Computed values

DFT-PBE run on NiSbP (P2_13, cubic) finished: lattice parameter along the a axis = 5.879 Å
DFT-PBE run on AlGa2LuO6 (Cm, monoclinic) finished: lattice parameter along the a axis = 12.72 Å, length of lattice vector b = 3.158 Å, lattice parameter c = 5.960 Å, volumetric mass density = 6.222 g/cm3, mean NN distance = 1.871 Å, angle β between the conventional lattice vectors a and c = 102.8 degrees
DFT-PBE run on ReW2O9 (Cmmm, orthorhombic), +0.75% uniaxial strain parallel to [100] finished: lattice parameter along the a axis = 5.446 Å, length of lattice vector b = 16.13 Å, lattice parameter c = 3.819 Å, volumetric mass density = 6.907 g/cm3, mean NN distance = 1.902 Å, shortest Re–neighbor distance in the first coordination shell = 1.892 Å
DFT-PBEsol run on ReZnS4 (P2/m, monoclinic), at 12 GPa finished: lattice parameter along the a axis = 4.566 Å, length of lattice vector b = 3.559 Å, lattice parameter c = 5.619 Å, volumetric mass density = 6.907 g/cm3, mean NN distance = 2.215 Å, shortest Re–neighbor distance in the first coordination shell = 2.286 Å
DFT (LDA) run on Al4C2Ge (R3m, rhombohedral) finished: lattice parameter along the a axis = 3.183 Å, lattice parameter c = 33.56 Å, volumetric mass density = 3.462 g/cm3, mean NN distance = 2.102 Å, shortest Ge–neighbor distance in the first coordination shell = 2.531 Å, first-shell Ge bond distance (max.) = 2.531 Å
DFT-PBE run on Ti2Hf3N5 (R-3m, rhombohedral) finished: lattice parameter along the a axis = 3.150 Å, lattice parameter c = 38.23 Å, volumetric mass density = 10.64 g/cm3, mean NN distance = 2.206 Å, shortest Ti–neighbor distance in the first coordination shell = 2.178 Å, first-shell Ti bond distance (max.) = 2.195 Å
DFT-PBE run on AlBN2 (P3m1) finished: lattice parameter along the a axis = 2.871 Å, lattice parameter c = 4.688 Å, volumetric mass density = 3.265 g/cm3, mean NN distance = 1.649 Å, shortest N–neighbor distance in the first coordination shell = 1.522 Å, first-shell N bond distance (max.) = 1.900 Å
DFT-PBE run on Cd2SSe (C2/m, monoclinic), +0.75% isotropic strain within the (100) plane finished: lattice parameter along the a axis = 13.13 Å, length of lattice vector b = 3.996 Å, lattice parameter c = 6.982 Å, volumetric mass density = 6.201 g/cm3, mean NN distance = 2.683 Å, shortest Cd–neighbor distance in the first coordination shell = 2.677 Å
DFT-PBE run on Ni2Co2RuSi10 (R-3m, rhombohedral), -2% isotropic strain within the (0001) plane finished: lattice parameter along the a axis = 3.726 Å, lattice parameter c = 48.89 Å, volumetric mass density = 5.230 g/cm3, mean NN distance = 2.297 Å, shortest Ni–neighbor distance in the first coordination shell = 2.288 Å, first-shell Ni bond distance (max.) = 2.412 Å
DFT-PBE run on Pt10In2CS (Pmmm), at 3 GPa finished: lattice parameter along the a axis = 4.107 Å, length of lattice vector b = 7.019 Å, lattice parameter c = 7.542 Å, volumetric mass density = 16.99 g/cm3, mean NN distance = 2.487 Å, shortest In–neighbor distance in the first coordination shell = 2.770 Å
DFT-PBE run on Li4H3O3Br (P2_1/m, monoclinic) finished: lattice parameter along the a axis = 5.458 Å, length of lattice vector b = 7.630 Å, lattice parameter c = 6.552 Å, volumetric mass density = 1.936 g/cm3, mean NN distance = 1.475 Å, angle β between the conventional lattice vectors a and c = 93.84 degrees [expt.: Li4H3O3Br (phase not stated): density 1.85 g/cm³ (solid close to peritectic temperature (289 C))]
DFT (r2SCAN) run on AgLaO3 (Pm-3m, cubic), at 15 GPa finished: lattice parameter along the a axis = 3.959 Å, volumetric mass density = 7.890 g/cm3, mean NN distance = 2.143 Å, shortest Ag–neighbor distance in the first coordination shell = 1.979 Å, first-shell Ag bond distance (max.) = 1.979 Å, volume change = -7.307 %
DFT-PBEsol run on ScInN2 (P4/mmm), -1% uniaxial strain along [110] finished: lattice parameter along the a axis = 3.207 Å, lattice parameter c = 4.617 Å, volumetric mass density = 6.568 g/cm3, mean NN distance = 2.253 Å, shortest In–neighbor distance in the first coordination shell = 2.253 Å, first-shell In bond distance (max.) = 2.309 Å
DFT-PBEsol run on SiSn (Pmma, orthorhombic), -2.4% isotropic strain within the (100) plane finished: lattice parameter along the a axis = 4.237 Å, length of lattice vector b = 4.143 Å, lattice parameter c = 5.873 Å, volumetric mass density = 4.729 g/cm3, mean NN distance = 2.486 Å, shortest Si–neighbor distance in the first coordination shell = 2.422 Å
PBE+U run on Co4Ag3CsF12 (Amm2, orthorhombic) finished: lattice parameter along the a axis = 8.173 Å, length of lattice vector b = 8.191 Å, lattice parameter c = 8.229 Å
DFT-PBEsol run on Ge2BiSb3Te8 (Cm, monoclinic) finished: lattice parameter along the a axis = 26.30 Å, length of lattice vector b = 4.251 Å, lattice parameter c = 7.385 Å, volumetric mass density = 7.033 g/cm3, mean NN distance = 2.961 Å, angle β between the conventional lattice vectors a and c = 95.39 degrees
DFT-PBE run on ZnMgO2 (P-6m2, hexagonal) finished: lattice parameter along the a axis = 3.511 Å, lattice parameter c = 4.346 Å, volumetric mass density = 4.356 g/cm3, mean NN distance = 2.027 Å
PBE+U run on EuPr4ZnTl2 (I4/mcm) finished: lattice parameter along the a axis = 12.70 Å, lattice parameter c = 6.212 Å
DFT-PBEsol run on AlGaB2N4 (Amm2, orthorhombic), +1% uniaxial strain parallel to [100] finished: lattice parameter along the a axis = 2.833 Å, length of lattice vector b = 5.605 Å, lattice parameter c = 8.324 Å, volumetric mass density = 4.381 g/cm3, mean NN distance = 1.695 Å, shortest Ga–neighbor distance in the first coordination shell = 1.885 Å
DFT-PBE run on Ni3Cu3Sn2 (Amm2) finished: lattice parameter along the a axis = 4.308 Å, length of lattice vector b = 5.450 Å, lattice parameter c = 9.358 Å, volumetric mass density = 9.133 g/cm3, mean NN distance = 2.583 Å, shortest Ni–neighbor distance in the first coordination shell = 2.575 Å
DFT-PBEsol run on GaS, 2D sheet finished: lattice parameter along the a axis = 3.578 Å, mean NN distance = 2.333 Å, z_max − z_min of the atomic positions = 4.603 Å, shortest Ga–neighbor distance in the first coordination shell = 2.333 Å, first-shell Ga bond distance (max.) = 2.433 Å
PBE+U run on Cr4Mn3PbO12 (Im-3, cubic) finished: lattice parameter along the a axis = 7.517 Å
DFT-PBE run on NbTaN2 (P-62m, hexagonal) finished: lattice parameter along the a axis = 5.119 Å, lattice parameter c = 5.783 Å, volumetric mass density = 11.46 g/cm3, mean NN distance = 2.236 Å
rev-vdW-DF2 run on MoSnS2Se2 (P-6m2, hexagonal), +1% isotropic strain within the (0001) plane finished: lattice parameter along the a axis = 3.495 Å, lattice parameter c = 12.29 Å, volumetric mass density = 5.577 g/cm3, mean NN distance = 2.591 Å, shortest Sn–neighbor distance in the first coordination shell = 2.598 Å, first-shell Sn bond distance (max.) = 2.598 Å
DFT-PBEsol run on PtPdGeSi (P21/m) finished: lattice parameter along the a axis = 5.618 Å, length of lattice vector b = 3.607 Å, lattice parameter c = 6.080 Å, volumetric mass density = 10.84 g/cm3, mean NN distance = 2.446 Å, angle β between the conventional lattice vectors a and c = 90.01 degrees
DFT-PBE run on VNb3C2 (P3m1, trigonal) finished: lattice parameter along the a axis = 3.092 Å, lattice parameter c = 9.717 Å, volumetric mass density = 7.301 g/cm3, mean NN distance = 2.149 Å, shortest Nb–neighbor distance in the first coordination shell = 2.184 Å, first-shell Nb bond distance (max.) = 2.193 Å
DFT-PBE run on SnGe7Si4 (Cm, monoclinic), -0.75% isotropic strain within the (010) plane finished: lattice parameter along the a axis = 14.95 Å, length of lattice vector b = 4.056 Å, lattice parameter c = 9.584 Å, volumetric mass density = 4.393 g/cm3, mean NN distance = 2.429 Å, shortest Si–neighbor distance in the first coordination shell = 2.359 Å
DFT-PBE run on Zn11NiMg17 (Cm, monoclinic) finished: lattice parameter along the a axis = 10.21 Å, length of lattice vector b = 14.47 Å, lattice parameter c = 8.832 Å, angle β between the conventional lattice vectors a and c = 125.0 degrees
PBE+U run on Ti2CoLiF11 (C2/m, monoclinic) finished: lattice parameter along the a axis = 8.662 Å, length of lattice vector b = 6.417 Å, lattice parameter c = 7.520 Å, angle β between the conventional lattice vectors a and c = 116.5 degrees
PBE+D3(BJ) run on WTaS2Se2 (P3m1, trigonal) finished: lattice parameter along the a axis = 3.290 Å, lattice parameter c = 12.35 Å, volumetric mass density = 8.417 g/cm3, mean NN distance = 2.480 Å, shortest Se–neighbor distance in the first coordination shell = 2.546 Å, first-shell Se bond distance (max.) = 2.581 Å
DFT (r2SCAN) run on rock-salt NaF (Fm-3m), at 6 GPa finished: lattice parameter along the a axis = 4.445 Å, volumetric mass density = 3.175 g/cm3, mean NN distance = 2.223 Å, shortest F–neighbor distance in the first coordination shell = 2.223 Å, first-shell F bond distance (max.) = 2.223 Å, volume change = -8.681 % [expt.: NaF (Fm-3m) at ambient pressure: density 2.79 g/cm³ (293 K); NaF (cubic, Fm-3m) at ambient pressure: a = 4.62 Å]
DFT-PBE run on AlIn2N3 (Cmc2_1, orthorhombic) finished: lattice parameter along the a axis = 10.30 Å, length of lattice vector b = 5.928 Å, lattice parameter c = 5.504 Å, volumetric mass density = 5.903 g/cm3, mean NN distance = 2.000 Å, shortest In–neighbor distance in the first coordination shell = 2.183 Å